Computed values

[PET-OMat-S (machine-learned potential)] WNi8 (I4/mmm): volume per atom = 11.2 Å³/atom
[DFT (r2SCAN)] Al3Pt2 (P-3m1): volume per atom = 15.9 Å³/atom
[DFT (LDA)] TaH2 (Fm-3m): volume per atom = 7.4 Å³/atom
[hybrid DFT (HSE06)] In3GaAl2As6 (Cm): volume per atom = 25.4 Å³/atom